First-principles data

| compound | symmetry | functional | result |
|---|---|---|---|
| WSF4 | Pca2_1, no. 29 | r2SCAN+U+rVV10 | average QTAIM atomic volume of W 10.1 Å3; average QTAIM atomic volume of S 31.9 Å3; average QTAIM atomic volume of F 15.0 Å3 |
| CoCaLiF6 | C2/c, no. 15 | r2SCAN+U shifted to the HSE06 gap | direct optical absorption onset E_onset at 1 μm⁻¹ 4.21 eV; calculated absorption onset relative to the band gap 0.11 eV; direct optical absorption onset E_onset at 10 μm⁻¹ 5.16 eV; linear absorption coefficient (direct transitions, 589 nm) 0.00 per μm; theoretical maximum power conversion efficiency of a 0.5 μm thick solar cell from direct absorption 0.0 % |
| CrMgNaCl6 | P-31c, no. 163 | r2SCAN+U | first-neighbor distance r(Cr–Cl) 2.37 Å; first-neighbor distance r(Mg–Cl) 2.49 Å; first-neighbor distance r(Na–Cl) 2.82 Å |
| Ti2NpNa3S6 | C2/m, no. 12 | hybrid DFT (HSE06) | calculated smallest valence-to-conduction band separation at the same k-point 0.92 eV |
| La3As2O | Pnma, no. 62 | r2SCAN+rVV10 | La 5d partial density of states at the Fermi level per eV per La atom 0.85; La 4f partial density of states at the Fermi level per eV per La atom 0.087; As 4s partial density of states at the Fermi level per eV per As atom 0.004; As 4p partial density of states at the Fermi level per eV per As atom 0.071; O 2p partial density of states at the Fermi level per eV per O atom 0.060 |
| PuK3Rb2O6 | C2/m, no. 12 | DFT (r2SCAN) | effective mass of electrons 30.00 mₑ |
| Ni8B2As | C2/m | DFT (r2SCAN) | σ_abs/V for a small spherical nanoparticle in water at λ = 400–700 nm 17 μm²/μm³; σ_abs/V for a small spherical nanoparticle in water at λ = 700–1350 nm 4.4 μm²/μm³ |
| Bi2Pd3Sb2 | C2/m, no. 12 | DFT (r2SCAN) | calculated bandgap energy 0.00 eV |
| Rb2PbZrSe4 | P2/m | r2SCAN+rVV10 | average QTAIM atomic volume of Rb 28.4 Å3; average QTAIM atomic volume of Pb 25.2 Å3; average QTAIM atomic volume of Zr 14.3 Å3; average QTAIM atomic volume of Se 36.1 Å3 |
| AlGaCu4TiSc | P4/mmm, no. 123 | DFT (r2SCAN) | per-atom electron population of the occupied Sc(3d) states 2.1; occupied Sc 3d band center relative to the Fermi level -2.48 eV; per-atom electron population of the occupied Ti(3d) states 3.1; occupied Ti 3d band center relative to the Fermi level -2.18 eV; per-atom electron population of the occupied Cu(3d) states 9.7; occupied Cu 3d band center relative to the Fermi level -3.73 eV |
| Ga6PdY2 | P-3m1, no. 164 | DFT (r2SCAN) | σ_abs/V for a small spherical nanoparticle in water at λ = 400–700 nm 13 μm²/μm³; σ_abs/V for a small spherical nanoparticle in water at λ = 700–1350 nm 3.9 μm²/μm³ |
| C3H10BaNO9P3 | P-1, no. 2 | r2SCAN+rVV10 | B/G 2.25; longitudinal wave speed c_L 4.88 km s⁻¹; transverse acoustic velocity 2.58 km s⁻¹; average sound speed v_avg 2.88 km s⁻¹; characteristic Debye temperature Θ 400 K; κ_min 1.2 W m-1 K-1 |
| Mn6W6C | Fd-3m, no. 227 | DFT (r2SCAN) | N(E_F) with SOC 0.63 per eV per atom; cohesive energy per atom with spin-orbit coupling (SOC) 5.52 eV atom⁻¹ |
| NpInNa2Se4 | P2/m, no. 10 | r2SCAN+rVV10 | In 5s partial density of states at the Fermi level per eV per In atom 0.19; In 5p partial density of states at the Fermi level per eV per In atom 0.004; Np 6d partial density of states at the Fermi level per eV per Np atom 0.12; Np 5f partial density of states at the Fermi level per eV per Np atom 0.41; Se 4p partial density of states at the Fermi level per eV per Se atom 0.076 |
| VNpTlBr6 | P-31c, no. 163 | r2SCAN+U+rVV10 | net magnetic moment μ 0.00 μB/atom |
| Cu2BaCs2Cl6 | C2/m, no. 12 | hybrid DFT (HSE06) | calculated smallest valence-to-conduction band separation at the same k-point 4.24 eV; calculated fundamental gap including spin–orbit effects 4.15 eV |
| Cr2PSe6 | P-31m, no. 162 | r2SCAN+rVV10 | Cr 3d partial density of states at the Fermi level per eV per Cr atom 0.32; P 3p partial density of states at the Fermi level per eV per P atom 0.074; Se 4p partial density of states at the Fermi level per eV per Se atom 0.49 |
| PdAuF5 | C2/c | DFT (r2SCAN) | m_e* at 3° from the ab-plane normal 0.69 mₑ; electron effective mass m_e* at 3° from a 1.9 mₑ; b-axis electron effective mass 6.4 mₑ |
| InAgSrBa | Amm2, no. 38 | DFT (r2SCAN) | perceptual lightness L* 76; redness (a*) 3; b* coordinate in CIELAB colour space 8; colour coordinate C* (CIELAB) 9 |
| ZrTlKTe3 | P2_1/m, no. 11 | r2SCAN+rVV10 | VB1–VB2 splitting 0.29 eV |
| NiN4H10S2O8 | P-1, no. 2 | hybrid DFT (HSE06) | calculated bandgap energy 5.53 eV |
| InPd3Mg2La3 | Amm2, no. 38 | DFT (r2SCAN) | single-crystal elastic constant C11 97.5 GPa; single-crystal elastic constant C12 59.1 GPa; single-crystal elastic constant C13 60.7 GPa; single-crystal elastic constant C22 92.3 GPa; single-crystal elastic constant C23 46.3 GPa; single-crystal elastic constant C33 91.2 GPa |
| BeRbP | Pnma, no. 62 | r2SCAN+rVV10 | B/G 1.80; longitudinal wave speed c_L 4.32 km s⁻¹; transverse acoustic velocity 2.44 km s⁻¹; average sound speed v_avg 2.72 km s⁻¹; characteristic Debye temperature Θ 280 K; κ_min 0.61 W m-1 K-1 |
| GeO2 | R32, no. 155 | DFT (r2SCAN) | first-neighbor distance r(Ge–O) 1.73 Å |